Simulation summary

ScBiS3 in #161 | BLYP | calculated electronic band gap: 1.5 eV
Mn2NiGe in P4/mmm | r²SCAN+rVV10 | atomic volume: 13 Å³/atom
LaFe2C2 in I4/mmm, +1.5% biaxial strain in the (001) plane | r²SCAN | frequency of the lowest Γ-point optical mode (negative values denote imaginary frequencies): 94.26 cm^-1
In2O3 in #12 | PET-OMAD-S (machine-learned potential) | frequency of the lowest Γ-point optical mode (negative values denote imaginary frequencies): 62.85 cm^-1